Simulation summary

VRuCoSi3 (space group Pmm2) | r²SCAN | ΔEf -0.37 eV atom⁻¹
C2Cl16Si6 (space group P-1), under 4.5 GPa | HSE06+D3(BJ) | theoretical VBM–CBM gap 5.67 eV
C3H6N8O6 (space group P-1), at 2 GPa | r2SCAN+D3(BJ) | density 2.060 g/cm^3 | average nearest-neighbor distance ⟨dNN⟩ 1.161 Å | min. C–1NN distance 1.077 Å | longest C bond length in the first coordination shell 1.423 Å | volumetric strain -10.31 %
Sc2W2BC2 (space group P1) | SevenNet-0 (machine-learned potential) | volume per atom 13.8 A^3/atom
H4CuO2F2 (space group C2/m) | MS-PBEl | net magnetic moment μ 0.11 μB per atom
Sc4RhAu2Ga (space group R-3m), under 1.5 GPa | r²SCAN | volumetric strain -1.267 %
MnPtNi2 (space group P4/mmm) | GGA-PBEsol | density of states within about 0.2 eV of the Fermi energy 1.056 states/eV per atom | average vF 2.581 10⁵ m/s | spin polarization around the Fermi energy 16.35 % | Voigt–Reuss–Hill shear modulus 103.1 GPa | Young's modulus (Voigt–Reuss–Hill average) 266.7 GPa | elastic stiffness constant C11 303.6 GPa
MgY2Ag (space group Amm2) | OFR2 | density of states within about 0.2 eV of the Fermi energy 1.257 states/eV per atom | average vF 2.393 10⁵ m/s | ΔE relative to P4/mmm 86.02 meV/atom
AgNCO (space group Cm) | rVV10 | volume per atom 14.7 A^3/atom
MgO (space group Fm-3m) | PET-OMat-S (machine-learned potential) | B0 153 GPa [expt.: bulk modulus 160 GPa (periclase, single crystal, 298 K, adiabatic)]
TiB12 (space group Fm-3m) | GGA-PBEsol | density of states within about 0.4 eV of the Fermi energy 0.141 states/eV per atom | Voigt–Reuss–Hill shear modulus 181.6 GPa | Young's modulus (Voigt–Reuss–Hill average) 431.9 GPa | elastic stiffness constant C11 384.8 GPa | elastic stiffness constant C12 155.2 GPa | elastic stiffness constant C44 246.9 GPa
RbZn2I5 (space group C2) | HISS+SOC | theoretical min. direct gap 4.150 eV | hole eff. mass (directional harmonic avg.) 0.869 m₀